First-principles data

When cubic WO3 (under 20 GPa) is calculated with LDA, the theoretical band gap is 0.63 eV. Experiment gives WO3 (P21/c) a band gap of 2.8 eV (n-type).